{"formula": "Lu₃Sc₃TaO₁₂", "sg": "R3", "xc": "MACE-MPA-0 (machine-learned potential)", "bulk elastic modulus [GPa]": 155}